Calculated properties

Within HSE06, La3NbO7 (Pnma) is found to have a computed smallest direct gap of 4.48 eV.
Li2VSiO5 (P4/nmm) was studied in HSE06, where its computed smallest direct gap equals 4.06 eV.
triclinic Al$_2$AsBeInSe$_4$ (P1) was studied in r2SCAN, where its computed smallest direct gap equals 2.45 eV and its computed band gap including spin-orbit coupling equals 2.34 eV.
hexagonal MoN$_2$Zn (P6$_3$mc) was studied in HSE06, where its computed smallest direct gap equals 2.11 eV and its computed band gap including spin-orbit coupling equals 0.78 eV.